* zinc-blende Si0.5Ge0.5 in F-43m, silver atom occupying a silicon lattice site, an ordered alloy, in its lowest form at each charge: HSE06 (remark: the spin is unsure; not checked against measurements) Fermi level above EV at which the stable charge state changes between 0 and -1, for a hydrostatic volume change of -1.5% 0.499 eV, Fermi level above EV at which the stable charge state changes between 0 and -1, for a hydrostatic volume change of +1.5% 0.503 eV, ε(0/-1) − E_VBM at -2% (001) biaxial strain, lowest-energy orientation 0.475 eV, ε(0/-1) − E_VBM at +2% (001) biaxial strain, lowest-energy orientation 0.413 eV, (0/-1) charge transition level above the VBM at -1% strain under uniaxial stress along [110], most favorable defect orientation 0.404 eV, (0/-1) charge transition level above the VBM at +1% strain under uniaxial stress along [110], most favorable defect orientation 0.456 eV
* ordered Hf0.5Zr0.5O2 in Pc, zirconium–oxygen divacancy, an ordered alloy, in its lowest form at each charge: HSE06 (remark: the supercell may bias an open shell's anisotropy; not checked against measurements) Fermi level above EV at which the stable charge state changes between -2 and -3, for a hydrostatic volume change of -1.5% 5.059 eV, Fermi level above EV at which the stable charge state changes between -2 and -3, for a hydrostatic volume change of +1.5% 5.035 eV, CTL (-2/-3) referenced to the valence band edge, -2% in-plane biaxial strain on (001) 5.124 eV, CTL (-2/-3) referenced to the valence band edge, +2% in-plane biaxial strain on (001) 4.979 eV, (-2/-3) charge transition level above the VBM at -1% strain under uniaxial stress along [100] 5.024 eV, (-2/-3) charge transition level above the VBM at +1% strain under uniaxial stress along [100] 5.071 eV
* alpha-quartz germanium oxide, germanium vacancy defect, in its lowest form at each charge: HSE06 (remark: depends on the cell's size; not checked against measurements) Fermi level above EV at which the stable charge state changes between 0 and -2, for a hydrostatic volume change of -1.5% 3.616 eV, Fermi level above EV at which the stable charge state changes between 0 and -2, for a hydrostatic volume change of +1.5% 3.707 eV, CTL (0/-2) referenced to the valence band edge, -2% in-plane biaxial strain on (001) 3.379 eV, CTL (0/-2) referenced to the valence band edge, +2% in-plane biaxial strain on (001) 3.919 eV, (0/-2) charge transition level above the VBM at -1% strain under uniaxial stress along [100], most favorable defect orientation 3.588 eV, (0/-2) charge transition level above the VBM at +1% strain under uniaxial stress along [100], most favorable defect orientation 3.665 eV
* β-trisilicon tetranitride, silicon vacancy defect, in its lowest form at each charge: HSE06 (remark: the supercell may bias an open shell's anisotropy; not checked against measurements) Fermi level above EV at which the stable charge state changes between -1 and -2, for a hydrostatic volume change of -1.5% 1.676 eV, Fermi level above EV at which the stable charge state changes between -1 and -2, for a hydrostatic volume change of +1.5% 1.665 eV, CTL (-1/-2) referenced to the valence band edge, -2% in-plane biaxial strain on (001) 1.606 eV, CTL (-1/-2) referenced to the valence band edge, +2% in-plane biaxial strain on (001) 1.728 eV, (-1/-2) charge transition level above the VBM at -1% strain under uniaxial stress along [100], most favorable defect orientation 1.680 eV, (-1/-2) charge transition level above the VBM at +1% strain under uniaxial stress along [100], most favorable defect orientation 1.688 eV
* beta-gallia, nitrogen atom occupying an oxygen lattice site next to a carbon atom occupying an oxygen lattice site, in its lowest form at each charge: HSE06 (remark: not checked against measurements) Fermi level above EV at which the stable charge state changes between +3 and +1, for a hydrostatic volume change of -1.5% 2.389 eV, Fermi level above EV at which the stable charge state changes between +3 and +1, for a hydrostatic volume change of +1.5% 2.463 eV, CTL (+3/+1) referenced to the valence band edge, -2% in-plane biaxial strain on (001) 2.415 eV, CTL (+3/+1) referenced to the valence band edge, +2% in-plane biaxial strain on (001) 2.348 eV, (+3/+1) charge transition level above the VBM at -1% strain under uniaxial stress along [100] 2.436 eV, (+3/+1) charge transition level above the VBM at +1% strain under uniaxial stress along [100] 2.415 eV
* low quartz (silicon dioxide), interstitial hydrogen next to a boron atom occupying a silicon lattice site, in its lowest form at each charge: HSE06 (remark: the supercell may bias an open shell's anisotropy; not checked against measurements) Fermi level above EV at which the stable charge state changes between +1 and 0, for a hydrostatic volume change of -1.5% 0.100 eV, Fermi level above EV at which the stable charge state changes between +1 and 0, for a hydrostatic volume change of +1.5% 0.037 eV, CTL (+1/0) referenced to the valence band edge, -2% in-plane biaxial strain on (001) 0.123 eV, (+1/0) charge transition level above the VBM at -1% strain under uniaxial stress along [100], most favorable defect orientation 0.058 eV, (+1/0) charge transition level above the VBM at +1% strain under uniaxial stress along [100], most favorable defect orientation 0.022 eV
* hafnium orthosilicate in I4_1/amd, oxygen vacancy defect, in its lowest form at each charge: HSE06 (remark: the spin is unsure; not checked against measurements) Fermi level above EV at which the stable charge state changes between 0 and -2, for a hydrostatic volume change of -1.5% 6.397 eV, Fermi level above EV at which the stable charge state changes between 0 and -2, for a hydrostatic volume change of +1.5% 6.293 eV, CTL (0/-2) referenced to the valence band edge, -2% in-plane biaxial strain on (001) 6.343 eV, CTL (0/-2) referenced to the valence band edge, +2% in-plane biaxial strain on (001) 6.323 eV, (0/-2) charge transition level above the VBM at -1% strain under uniaxial stress along [100], most favorable defect orientation 6.343 eV, (0/-2) charge transition level above the VBM at +1% strain under uniaxial stress along [100], most favorable defect orientation 6.342 eV
* baddeleyite-type hafnium dioxide, bismuth atom occupying a hafnium lattice site, in its lowest form at each charge: HSE06 (remark: not checked against measurements) Fermi level above EV at which the stable charge state changes between +1 and -1, for a hydrostatic volume change of -1.5% 2.125 eV, Fermi level above EV at which the stable charge state changes between +1 and -1, for a hydrostatic volume change of +1.5% 1.944 eV, CTL (+1/-1) referenced to the valence band edge, -2% in-plane biaxial strain on (001) 2.288 eV, CTL (+1/-1) referenced to the valence band edge, +2% in-plane biaxial strain on (001) 1.826 eV, (+1/-1) charge transition level above the VBM at -1% strain under uniaxial stress along [100] 2.091 eV, (+1/-1) charge transition level above the VBM at +1% strain under uniaxial stress along [100] 1.963 eV
* 4H-carborundum, phosphorus atom occupying a silicon lattice site next to a boron atom occupying a carbon lattice site, in its lowest form at each charge: HSE06 (remark: not checked against measurements) Fermi level above EV at which the stable charge state changes between +1 and 0, for a hydrostatic volume change of -1.5% 0.194 eV, Fermi level above EV at which the stable charge state changes between +1 and 0, for a hydrostatic volume change of +1.5% 0.188 eV, CTL (+1/0) referenced to the valence band edge, -2% in-plane biaxial strain on (001) 0.214 eV, CTL (+1/0) referenced to the valence band edge, +2% in-plane biaxial strain on (001) 0.025 eV, (+1/0) charge transition level above the VBM at -1% strain under uniaxial stress along [100], most favorable defect orientation 0.202 eV, (+1/0) charge transition level above the VBM at +1% strain under uniaxial stress along [100], most favorable defect orientation 0.185 eV
* wurtzite aluminium nitride, sodium atom occupying an aluminum lattice site, in its lowest form at each charge: HSE06 (remark: not checked against measurements) Fermi level above EV at which the stable charge state changes between -1 and -2, for a hydrostatic volume change of -1.5% 1.842 eV, Fermi level above EV at which the stable charge state changes between -1 and -2, for a hydrostatic volume change of +1.5% 1.827 eV, CTL (-1/-2) referenced to the valence band edge, -2% in-plane biaxial strain on (001) 2.098 eV, CTL (-1/-2) referenced to the valence band edge, +2% in-plane biaxial strain on (001) 1.570 eV, (-1/-2) charge transition level above the VBM at -1% strain under uniaxial stress along [100], most favorable defect orientation 1.894 eV, (-1/-2) charge transition level above the VBM at +1% strain under uniaxial stress along [100], most favorable defect orientation 1.798 eV
* A-lanthanum(III) oxide, cobalt atom occupying a lanthanum lattice site, in its lowest form at each charge: HSE06 (remark: the supercell may bias an open shell's anisotropy; not checked against measurements) Fermi level above EV at which the stable charge state changes between 0 and -1, for a hydrostatic volume change of -1.5% 2.133 eV, Fermi level above EV at which the stable charge state changes between 0 and -1, for a hydrostatic volume change of +1.5% 2.110 eV, CTL (0/-1) referenced to the valence band edge, -2% in-plane biaxial strain on (001) 2.211 eV, CTL (0/-1) referenced to the valence band edge, +2% in-plane biaxial strain on (001) 1.945 eV, (0/-1) charge transition level above the VBM at -1% strain under uniaxial stress along [100], most favorable defect orientation 2.103 eV, (0/-1) charge transition level above the VBM at +1% strain under uniaxial stress along [100], most favorable defect orientation 2.103 eV
* zinc-blende ZnS in F-43m, interstitial hydrogen next to a sulfur vacancy defect, in its lowest form at each charge: HSE06 (remark: the pair may not be bound; not checked against measurements) Fermi level above EV at which the stable charge state changes between +3 and +1, for a hydrostatic volume change of -1.5% 0.269 eV, Fermi level above EV at which the stable charge state changes between +3 and +1, for a hydrostatic volume change of +1.5% 0.515 eV, ε(+3/+1) − E_VBM at -2% (001) biaxial strain, lowest-energy orientation 0.188 eV, ε(+3/+1) − E_VBM at +2% (001) biaxial strain, lowest-energy orientation 0.433 eV, (+3/+1) charge transition level above the VBM at -1% strain under uniaxial stress along [110], most favorable defect orientation 0.300 eV, (+3/+1) charge transition level above the VBM at +1% strain under uniaxial stress along [110], most favorable defect orientation 0.401 eV
* sapphire (aluminium oxide), fluorine atom occupying an oxygen lattice site next to a fluorine atom occupying an oxygen lattice site, in its lowest form at each charge: HSE06 (remark: the pair may not be bound; its two charges lie on unlike sites or axes; not checked against measurements) Fermi level above EV at which the stable charge state changes between +2 and 0, for a hydrostatic volume change of -1.5% 6.706 eV, Fermi level above EV at which the stable charge state changes between +2 and 0, for a hydrostatic volume change of +1.5% 6.554 eV, CTL (+2/0) referenced to the valence band edge, -2% in-plane biaxial strain on (001) 6.827 eV, CTL (+2/0) referenced to the valence band edge, +2% in-plane biaxial strain on (001) 6.187 eV, (+2/0) charge transition level above the VBM at -1% strain under uniaxial stress along [100], most favorable defect orientation 6.651 eV, (+2/0) charge transition level above the VBM at +1% strain under uniaxial stress along [100], most favorable defect orientation 6.545 eV
* c-elemental silicon, interstitial nitrogen next to tin on a lattice site, in its lowest form at each charge: HSE06 Fermi level above EV at which the stable charge state changes between +1 and 0, for a hydrostatic volume change of -1.5% 0.611 eV, Fermi level above EV at which the stable charge state changes between +1 and 0, for a hydrostatic volume change of +1.5% 0.628 eV, ε(+1/0) − E_VBM at -2% (001) biaxial strain, lowest-energy orientation 0.495 eV, ε(+1/0) − E_VBM at +2% (001) biaxial strain, lowest-energy orientation 0.457 eV, (+1/0) charge transition level above the VBM at -1% strain under uniaxial stress along [110], most favorable defect orientation 0.552 eV, (+1/0) charge transition level above the VBM at +1% strain under uniaxial stress along [110], most favorable defect orientation 0.605 eV
* bixbyite yttrium(III) oxide, yttrium vacancy defect, in its lowest form at each charge: HSE06 (remark: the supercell may bias an open shell's anisotropy; its two charges lie on unlike sites or axes; not checked against measurements) Fermi level above EV at which the stable charge state changes between 0 and -3, for a hydrostatic volume change of -1.5% 1.854 eV, Fermi level above EV at which the stable charge state changes between 0 and -3, for a hydrostatic volume change of +1.5% 1.769 eV, ε(0/-3) − E_VBM at -2% (001) biaxial strain, lowest-energy orientation 1.871 eV, ε(0/-3) − E_VBM at +2% (001) biaxial strain, lowest-energy orientation 1.733 eV, (0/-3) charge transition level above the VBM at -1% strain under uniaxial stress along [110], most favorable defect orientation 1.835 eV, (0/-3) charge transition level above the VBM at +1% strain under uniaxial stress along [110], most favorable defect orientation 1.794 eV
* indium gallium zinc oxide in P2/m, interstitial fluorine next to a tungsten atom occupying an indium lattice site, with its cations ordered, in its lowest form at each charge: HSE06 (remark: the supercell may bias an open shell's anisotropy; not checked against measurements) Fermi level above EV at which the stable charge state changes between +2 and +1, for a hydrostatic volume change of -1.5% 2.295 eV, Fermi level above EV at which the stable charge state changes between +2 and +1, for a hydrostatic volume change of +1.5% 2.432 eV, CTL (+2/+1) referenced to the valence band edge, -2% in-plane biaxial strain on (001) 2.532 eV, CTL (+2/+1) referenced to the valence band edge, +2% in-plane biaxial strain on (001) 2.256 eV, (+2/+1) charge transition level above the VBM at -1% strain under uniaxial stress along [100] 2.430 eV, (+2/+1) charge transition level above the VBM at +1% strain under uniaxial stress along [100] 2.304 eV
* wurtzite gallium(III) nitride in P6_3mc, fluorine atom occupying a nitrogen lattice site next to an arsenic atom occupying a nitrogen lattice site, in its lowest form at each charge: HSE06 (remark: its two charges lie on unlike sites or axes; not checked against measurements) Fermi level above EV at which the stable charge state changes between +2 and 0, for a hydrostatic volume change of -1.5% 2.216 eV, Fermi level above EV at which the stable charge state changes between +2 and 0, for a hydrostatic volume change of +1.5% 2.229 eV, CTL (+2/0) referenced to the valence band edge, -2% in-plane biaxial strain on (001) 2.025 eV, CTL (+2/0) referenced to the valence band edge, +2% in-plane biaxial strain on (001) 2.260 eV, (+2/0) charge transition level above the VBM at -1% strain under uniaxial stress along [100], most favorable defect orientation 2.109 eV, (+2/0) charge transition level above the VBM at +1% strain under uniaxial stress along [100], most favorable defect orientation 2.185 eV
* cubic boron nitride, boron vacancy defect, in its lowest form at each charge: HSE06 (remark: not checked against measurements) Fermi level above EV at which the stable charge state changes between -1 and -2, for a hydrostatic volume change of -1.5% 2.908 eV, Fermi level above EV at which the stable charge state changes between -1 and -2, for a hydrostatic volume change of +1.5% 2.839 eV, ε(-1/-2) − E_VBM at -2% (001) biaxial strain, lowest-energy orientation 2.895 eV, ε(-1/-2) − E_VBM at +2% (001) biaxial strain, lowest-energy orientation 2.666 eV, (-1/-2) charge transition level above the VBM at -1% strain under uniaxial stress along [110], most favorable defect orientation 2.824 eV, (-1/-2) charge transition level above the VBM at +1% strain under uniaxial stress along [110], most favorable defect orientation 2.836 eV
* cubic indium sesquioxide, interstitial hydrogen next to a nitrogen atom occupying an oxygen lattice site, in its lowest form at each charge: HSE06 (remark: the pair may not be bound; the supercell may bias an open shell's anisotropy; not checked against measurements) Fermi level above EV at which the stable charge state changes between +3 and 0, for a hydrostatic volume change of -1.5% 1.026 eV, Fermi level above EV at which the stable charge state changes between +3 and 0, for a hydrostatic volume change of +1.5% 1.136 eV, ε(+3/0) − E_VBM at -2% (001) biaxial strain, lowest-energy orientation 1.018 eV, ε(+3/0) − E_VBM at +2% (001) biaxial strain, lowest-energy orientation 1.167 eV, (+3/0) charge transition level above the VBM at -1% strain under uniaxial stress along [110], most favorable defect orientation 1.074 eV, (+3/0) charge transition level above the VBM at +1% strain under uniaxial stress along [110], most favorable defect orientation 1.101 eV
* m-zirconium oxide, carbon atom occupying an oxygen lattice site next to a carbon atom occupying an oxygen lattice site, in its lowest form at each charge: HSE06 (remark: the supercell may bias an open shell's anisotropy; its two charges lie on unlike sites or axes; not checked against measurements) Fermi level above EV at which the stable charge state changes between +1 and 0, for a hydrostatic volume change of -1.5% 3.800 eV, CTL (+1/0) referenced to the valence band edge, -2% in-plane biaxial strain on (001) 3.633 eV, CTL (+1/0) referenced to the valence band edge, +2% in-plane biaxial strain on (001) 3.692 eV, (+1/0) charge transition level above the VBM at -1% strain under uniaxial stress along [100] 3.633 eV, (+1/0) charge transition level above the VBM at +1% strain under uniaxial stress along [100] 3.735 eV
* cubic diamond (carbon), interstitial nitrogen, in its lowest form at each charge: HSE06 Fermi level above EV at which the stable charge state changes between 0 and -1, for a hydrostatic volume change of -1.5% 4.024 eV, Fermi level above EV at which the stable charge state changes between 0 and -1, for a hydrostatic volume change of +1.5% 4.009 eV, ε(0/-1) − E_VBM at -2% (001) biaxial strain, lowest-energy orientation 3.777 eV, ε(0/-1) − E_VBM at +2% (001) biaxial strain, lowest-energy orientation 3.702 eV, (0/-1) charge transition level above the VBM at -1% strain under uniaxial stress along [110], most favorable defect orientation 3.927 eV, (0/-1) charge transition level above the VBM at +1% strain under uniaxial stress along [110], most favorable defect orientation 3.936 eV
* cubic boron monoarsenide in F-43m, interstitial hydrogen, in its lowest form at each charge: HSE06 (remark: not checked against measurements) Fermi level above EV at which the stable charge state changes between 0 and -1, for a hydrostatic volume change of -1.5% 0.928 eV, Fermi level above EV at which the stable charge state changes between 0 and -1, for a hydrostatic volume change of +1.5% 0.990 eV, ε(0/-1) − E_VBM at -2% (001) biaxial strain, lowest-energy orientation 0.792 eV, ε(0/-1) − E_VBM at +2% (001) biaxial strain, lowest-energy orientation 0.832 eV, (0/-1) charge transition level above the VBM at -1% strain under uniaxial stress along [110], most favorable defect orientation 0.899 eV, (0/-1) charge transition level above the VBM at +1% strain under uniaxial stress along [110], most favorable defect orientation 0.953 eV